{"compound": "Ag2Co2F7", "space_group": "I41/amd", "method": "DFT-HSE06", "theoretical E_g [eV]": 0.00}